Calculated properties

Compound & System & Theory & Remark & Result \\
\hline
oxygen as an impurity at the asymmetrical 86° (8 9̄ 1 5)//(4 3̄ 1̄ 1̄5) boundary in h.c.p. ruthenium & lowest arrangement found, 3.86 solute atoms per nm² & PBEsol + Landauer transport & the same calculation in r2SCAN missed its lab check on pure metals' clean boundaries; the solute changed the boundary's structure; a lower structure may exist & increase in resistance-area product over the clean boundary 0.080 fΩ m²; Sharvin-corrected specific resistance 0.895 fΩ m²; R̄ (incident from (8 9̄ 1 5) grain) 56.6 %; R̄ (incident from (4 3̄ 1̄ 1̄5) grain) 62.2 %; Landauer G/A 0.6632 ×10¹⁵ S/m² \\
Ru solute at the Rh Σ5(210)[001] STGB (fcc) & substituting for Rh, 1.24 solute atoms per nm² & PBEsol + Landauer transport & the same calculation in r2SCAN missed its lab check on pure metals' clean boundaries; may not be converged & increase in resistance-area product over the clean boundary 0.024 fΩ m²; Sharvin-corrected specific resistance 0.342 fΩ m²; mean electron reflection probability 44.4 %; Landauer G/A 1.301 ×10¹⁵ S/m² \\
Mg at the Σ11 (113)[1-10] symmetric tilt grain boundary in fcc Ir & substituting for Ir, 2.72 solute atoms per nm² & PBEsol with spin–orbit coupling + Landauer transport & the same calculation in r2SCAN missed its lab check on pure metals' clean boundaries; may not be converged & increase in resistance-area product over the clean boundary 0.295 fΩ m²; Sharvin-corrected specific resistance 0.623 fΩ m²; mean electron reflection probability 54.7 %; Landauer G/A 0.8777 ×10¹⁵ S/m² \\
S substituting for Co at the Σ5 (310)[001] symmetric tilt grain boundary in fluorite CoSi2 & 1.12 solute atoms per nm² & r²SCAN + Landauer transport & this method missed its lab check on pure metals' clean boundaries; a lower structure may exist; a lower, rearranged form isn't counted; may not be converged & increase in resistance-area product over the clean boundary -0.14 fΩ m²; Sharvin-corrected specific resistance 2.21 fΩ m²; mean electron reflection probability 63.7 %; Landauer G/A 0.2883 ×10¹⁵ S/m² \\
chlorine replacing aluminum at a Σ5 (310)[001] symmetrical tilt boundary in CsCl-structured RuAl & 1.18 solute atoms per nm² & LAK + Landauer transport & the same calculation in r2SCAN missed its lab check on pure metals' clean boundaries & increase in resistance-area product over the clean boundary 0.050 fΩ m²; Sharvin-corrected specific resistance 2.61 fΩ m²; mean electron reflection probability 77.3 %; Landauer G/A 0.2962 ×10¹⁵ S/m² \\
Mn-decorated Σ3(111)/[11̄0] coherent twin GB in fcc-Cu & substituting for Cu, 1.51 solute atoms per nm² & r²SCAN + Landauer transport & this method missed its lab check on pure metals' clean boundaries; the solute hardly binds there; the solute's site lies off the boundary plane; what a magnetic solute adds depends strongly on the functional; may not be converged & increase in resistance-area product over the clean boundary 0.0462 fΩ m²; Sharvin-corrected specific resistance 0.0713 fΩ m²; mean electron reflection probability 7.38 %; Landauer G/A 1.034 ×10¹⁵ S/m² \\
F at the Σ9 (114)[1-10] symmetric tilt grain boundary in bcc Mo & interstitial, 4.75 solute atoms per nm² & LAK + Landauer transport & the same calculation in r2SCAN missed its lab check on pure metals' clean boundaries & increase in resistance-area product over the clean boundary 0.404 fΩ m²; Sharvin-corrected specific resistance 1.36 fΩ m²; mean electron reflection probability 61.7 %; Landauer G/A 0.4537 ×10¹⁵ S/m² \\
W substituting for Ti at the (113) twin boundary in C54 TiSi2 & 2.79 solute atoms per nm², with a the shortest axis and c the longest & LAK + Landauer transport & the same calculation in r2SCAN missed its lab check on pure metals' clean boundaries; the solute hardly binds there; the solute's site lies off the boundary plane; may not be converged & increase in resistance-area product over the clean boundary 0.37 fΩ m²; Sharvin-corrected specific resistance 2.03 fΩ m²; mean electron reflection probability 55.1 %; Landauer G/A 0.2712 ×10¹⁵ S/m² \\
Ti replacing Si at a (110) twin boundary in NiSi (MnP-type) & 2.94 solute atoms per nm² & LAK + Landauer transport & the same calculation in r2SCAN missed its lab check on pure metals' clean boundaries; may not be converged & increase in resistance-area product over the clean boundary 0.58 fΩ m²; Sharvin-corrected specific resistance 1.77 fΩ m²; mean electron reflection probability 51.5 %; Landauer G/A 0.2908 ×10¹⁵ S/m² \\
S substituting for Al at the Σ3 (112)[1-10] symmetric tilt grain boundary in CsCl-type NiAl & 1.24 solute atoms per nm² & PBEsol + Landauer transport & the same calculation in r2SCAN missed its lab check on pure metals' clean boundaries; may not be converged & increase in resistance-area product over the clean boundary 0.17 fΩ m²; Sharvin-corrected specific resistance 0.450 fΩ m²; mean electron reflection probability 32.1 %; Landauer G/A 0.7131 ×10¹⁵ S/m² \\
L12 Al₃Sc Σ5 (310)[001] symmetric tilt boundary with Ti replacing Sc & 1.89 solute atoms per nm² & r²SCAN + Landauer transport & this method missed its lab check on pure metals' clean boundaries; may not be converged & increase in resistance-area product over the clean boundary -0.050 fΩ m²; Sharvin-corrected specific resistance 1.74 fΩ m²; mean electron reflection probability 50.1 %; Landauer G/A 0.2886 ×10¹⁵ S/m² \\